Simulation summary

According to r2SCAN+rVV10, the reaction Hf(NMe2)4 → HfC8H24N4(H)* (in which the surface's O-H bond parts, with what it took from the surface in brackets; Hf(NMe2)4 = tetrakis(dimethylamido)hafnium) at a full inhibitor layer of (dimethylamino)dimethyl(3,3,3-trifluoropropyl)silane (bound by SiMe2(C2H4CF3)(NMe2) + H* → SiC5H10F3* + C2H7N; 1.7 per nm²), less one molecule per cell, on a-HfO₂ (6.7 OH/nm²) (1.19 nm² supercell) (remark: one patch of a glass that a learned potential made) has a TS bond length of the reacting N–H pair of 1.26 Å and a TS bond length of the reacting O–H pair of 1.23 Å.